Calculated properties

With PBEsol ΔSCF on r2SCAN+rVV10 geometries, we obtain for a C atom (in C4H10InO3; bonded to 2 H, O and C) of the adsorbed product of the step O-InEt2* + O3 → O-InEt(OOOEt)* (earlier: InEt3 binds at O-H and loses Et as C2H6) on hydroxylated α-cristobalite SiO₂(101) (single silanols, 4.9 OH/nm²) (coverage 0.61 per nm²) (remark: not checked against measurements; the product may have lower forms) a core-level C 1s binding-energy shift (relative to C bonded to 3 H and C in gaseous InEt3) of 1.54 eV.
Calculations on the Se_Si-Sn_Si associate in diamond cubic elemental silicon in #227 (net spin 1 μB at charge +1 and 0 μB at charge 0) with r2SCAN (remark: such values missed their lab check) yield an emission width at 0 K (electron capture at charge +1) of 0.05 eV and an emission width at 0 K (hole capture at charge 0) of 0.05 eV.
Calculations on the Al_Si-Al_Si associate in tetragonal hafnium orthosilicate (HfSiO₄) in #141 (charge -1, spin 1/2, about Cs symmetry, nucleus: Hf with 8 O at 2.07 to 2.32 Å, 2.19 Å from the atom with the most spin) with PBEsol on HSE06 geometries (remark: this charge is never the stable one; the isotropic part lacks core polarization) yield an isotropic ¹⁷⁷Hf hyperfine coupling a of -11.0 MHz and an axial ¹⁷⁷Hf hyperfine coupling b (A∥ = a + 2b) of -0.39 MHz.
With r2SCAN, we obtain for SiGe (space group F-43m) doped with Mg to 1.5×10²¹ cm⁻³ (6.25% substitution of Si) (ordered alloy, periodic array of neutral dopants, at the undoped r2SCAN lattice, site symmetry -43m) (remark: not checked against measurements) a mean nearest-neighbor distance of Mg of 2.551 Å, a displacement of Mg from the lattice site of 0.00 Å and a mean nearest-neighbor distance of the replaced atom in the undoped host of 2.402 Å.
With PBEsol ΔSCF on r2SCAN+rVV10 geometries, we obtain for a surface O atom (bonded to 3 Al; 2.4 Å below the adsorbate-free surface's top heavy atom) beside reacted HNMe2 (turned into C2H8N (with H from the slab, with no bond to the surface)) on hydroxylated (0001)-oriented α-Al₂O₃ slab with 5.1 singly coordinated and 5.1 bridging OH groups per nm² (coverage 0.73 per nm²) (remark: other products may be lower) a core-level O 1s binding energy (from the vacuum level of the adsorbate-free surface, calibrated to one measured line) of 536.04 eV and a core-level O 1s binding-energy shift (relative to the substrate's own line) of -0.47 eV.
With RPBE ΔSCF on r2SCAN+rVV10 geometries, we obtain for a C atom (in C2H6In; bonded to 3 H and In; one of 2 alike) of the adsorbed product of the step InMe3 → InMe2* + Me* on bare Pt(111) (coverage 0.94 per nm²) (remark: not checked against measurements; the program warned about the relaxation's electronic state; the product may have lower forms) a core-level C 1s binding-energy shift (relative to C bonded to 3 H and In in gaseous InMe3, after adding the adsorbate-free surface's work function) of -1.20 eV.
Calculations on the Mg_Si-O_C associate in 4H-carborundum in #186 (in its lowest form at each charge) with DD-r2SCAN (remark: not checked against measurements) yield a relaxation volume (charge -1, Fermi level at the valence band top) of 7.2 Å³, a relaxation volume (charge -1, Fermi level at the conduction band bottom) of 6.8 Å³, a slope of the formation energy with tensile biaxial strain in the (001) plane (charge -1, Fermi level at the valence band top) of -109 meV/%, a slope of the formation energy with tensile strain under uniaxial stress along [100] (charge -1, Fermi level at the valence band top, minimum over orientations) of -53 meV/% and a slope of the formation energy with tensile strain under uniaxial stress along [100] (charge -1, Fermi level at the valence band top, maximum over orientations) of -24 meV/%.
Calculations on an O atom (bonded to 1 In and 2 Ga; 3.69 Å from the defect) at an O vacancy holding one H (charge +1; as H on metal; the missing O was bonded to 2 In, 1 Ga and 1 Zn; nearest metals Ga at 2.1 Å, In at 2.2 Å, Zn at 2.3 Å, In at 2.9 Å and Ga at 3.5 Å) in non-crystalline In–Ga–Zn oxide with [In]:[Ga]:[Zn] = 2:3:1 with r2SCAN (remark: such values missed their lab check; a learned potential made the glass) yield a quadrupole coupling C_Q of ¹⁷O of 5.22 MHz and a field-gradient asymmetry η of 0.37.
With r2SCAN, we obtain for the Sn_In-V_In associate in cubic indium sesquioxide (on the In site with 6 O neighbours at a mean 2.18 Å and the In site with 6 O neighbours at a mean 2.19 Å, net spin 1 μB at charge -1 and 0 μB at charge -2, in a metastable form at charge -2) (remark: one charge is never the lowest (negative U); such energies were too low in their lab check) a vertical photoionization energy (electron release from charge -2) of 1.13 eV.
Calculations on the O interstitial near the interfaces of a ZrO₂/SiO₂/Si(001) gate stack (2.4 Å into the amorphous SiO2 from interface 3, the second interface of SiO2 with ZrO2, bonded to 2 Si at charge 0, bonded to 2 Si at charge -2) with HSE06 (remark: one site in one model; one charge is only metastable; the defect moves or rebonds away from this site; not converged with the cell's size; this method missed its lab check; includes rebonding) yield a mass-weighted displacement ΔQ between the charge states (0/-2) of 16.5 amu^½ Å.
Calculations on SiH₄* → SiH₃* + H* on NiSi₂(111), Si-terminated, 1.7 PF₃ nm⁻² precoverage (1.15 nm² cell) with RPBE//rev-vdW-DF2 (remark: not checked against measurements; an adsorbed state may be short-lived) yield a reaction energy (each species adsorbed separately) of -0.71 eV.
With rev-vdW-DF2 on r2SCAN+rVV10 geometries, we obtain for the reaction S-S + CH3OH → S-OCH3 + H-S of one molecule with one S-S bond in GeS₂ (amorphous) (at one 2.05 Å bond picked as typical, with the attacked S bonded to 1 S and 1 Ge, and the leaving S to 1 S and 1 Ge at an angle of 101° to the bond) (remark: not checked against measurements; a learned potential made the glass) an energy of the molecule beside the bond before it reacts (relative to the free gas and the empty glass) of -0.21 eV.
Calculations on Sb_S in free-standing monolayer 1T-ZrS₂ with r2SCAN+rVV10 (remark: not checked against measurements) yield a formation energy when neutral (from solid Sb and α-S) of 3.38 eV.
With r2SCAN+rVV10, we obtain for a C atom (bonded to 3 H and C; one of 6 alike) of intact adsorbed SiH2(NHtBu)2 on Ru(0001) with 1 ML of H in fcc sites (coverage 0.63 per nm²) (remark: at best metastable, as a reacted form is lower) a bond length C-H of 1.09 Å, a bond length C-C of 1.53 Å and a height above the adsorbate-free surface's top heavy atom of 5.8 Å.
With PBE0-D3(BJ)/SMD//B3LYP-D4, we obtain for hydrolytic Si–Si scission of Si(OH)₃-Si(SiH₃)₂GeH₃, a cluster model for SiGe, in water (3 further explicit waters, in pure water, associative path) (remark: this method missed its lab check) a Gibbs energy barrier at 25 °C (largest rise from the reactants or any minimum reached first) of 71.4 kJ/mol and a log10 of the Eyring rate per bond in s⁻¹ (25 °C, in pure water) of 0.3.
With RPBE, we obtain for Au solute occupying a host-atom site in the Σ5 (210)/[001] symmetric tilt GB of fcc Cu (one Au atom per 0.14 nm² of boundary, pulled along its normal at 0 K with the lateral lattice held, 30-site bicrystal 3.6 Å across at its narrowest with boundaries 12 Å apart, strain counted from the clean bicrystal's length, tension positive) a normal stress (at 18% strain) of 13.9 GPa and a normal stress (at 21% strain) of 14.6 GPa.
Calculations on an F atom (bonded to C; one of 3 alike) of intact adsorbed hexafluorobutadiene on W(110) (clean surface) (coverage 0.88 per nm²) with r2SCAN+rVV10 (remark: at best metastable, as a reacted form is lower) yield a bond length F-C of 1.35 Å and a height above the adsorbate-free surface's top heavy atom of 3.2 Å.
With r2SCAN, we obtain for Y at the Σ13 (431)[1̄11] symmetric tilt grain boundary in bcc Mo (substituting on the most open Mo site, one solute atom per 1.01 nm²) (remark: this method missed its lab check) a segregation energy from a substitutional site in bulk Mo (negative if bound) of -1.67 eV.
With r2SCAN, we obtain for an extra Na atom in amorphous GeS2 (Fermi level at mid-gap) (remark: not checked against measurements; a learned potential made the glass; the cell was lower at charge 0, which isn't counted; the guest binds to a flaw of the glass in some cells) a most stable charge state of 1 e.
With r2SCAN on r2SCAN+rVV10 geometries, we obtain for a free-standing HfO₂ slab (parent phase: polar orthorhombic Pca21, orientation: (010), cation layers: 6) (polar axis c, with 1 H2O taken up on each face per 26 Å² cell) (remark: the same calculation in r2SCAN+rVV10 missed its lab check; the bare film is only metastable) an energy change from the bare film (per H2O taken up, negative if favorable) of -1.994 eV.
With r2SCAN, we obtain for the C_Ge-N_Ge associate in germanium-I (at the measured lattice, charge 0, C3v symmetry) (remark: the cell may be too small) a mean distance from C to 3 Ge neighbours (for the defect's C, 64-site cell, one k-point) of 1.988 Å, a mean distance from N to 3 Ge neighbours (for the defect's N, 64-site cell, one k-point) of 1.956 Å and a net spin moment of 1 μB.
With rev-vdW-DF2, we obtain for the reaction CH3CH2CH2* → CH3CHCH2* + H* on Si-terminated Mo5Si3(110) (remark: not checked against measurements) a reaction energy (each species adsorbed separately) of -0.38 eV.
Calculations on a near-interface Ge dangling bond with two Si and one Ge back-bonds at SiO₂ on strain-relaxed Si₀.₅Ge₀.₅(001) (0.9 Å into the Si0.5Ge0.5 from interface 1, total charge 0, reaction: Ge• + H2 → Ge-H + H) with r2SCAN+rVV10 (remark: one path at one site in one model; the same calculation in HSE06 missed its lab check) yield a reaction energy from separated reactants to separated products of 1.33 eV.
Calculations on CdTe (F-43m) with N on 1.56% of the Te sites (2.3×10²⁰ cm⁻³) (periodic array of neutral dopants, at the undoped r2SCAN+rVV10 lattice, no spin-orbit coupling) with r2SCAN (remark: not checked against measurements) yield a Fermi level below the valence band edge (undoped host with as many holes in rigid bands) of 0.081 eV and a density of states at the Fermi level (undoped host with as many holes in rigid bands) of 4.3e+21 per eV per cm³.